First-principles data

Crystal & Symmetry & Theory & Remark & Electron band mass [m_e] \\
\hline
RbNaTeBr6 & P312 & DFT (r2SCAN) & - & 1.63 \\
Sr$_2$V$_2$O$_7$ & C2/m, No. 12 & DFT (PBEsol) & doubtful & 2.09 \\
MgHgSi2Sb4 & I-4 & hybrid DFT (HSE06) & doubtful & 0.07 \\
Ga$_4$C$_2$SSe & I$\bar{4}$, No. 82 & DFT (PBEsol) & - & 0.30 \\
SrAsH & R3m, No. 160 & PBEsol+D3 & - & 0.32 \\
CuTaO3 & R-3c & DFT (r2SCAN) & - & 0.60 \\
Rb$_5$TlC$_2$O$_6$F$_2$ & Pm, No. 6 & DFT (r2SCAN) & - & 1.15 \\
Y$_3$Tl$_3$ZrTe$_8$ & R$\bar{3}$m, No. 166 & DFT (r2SCAN) & - & 0.57 \\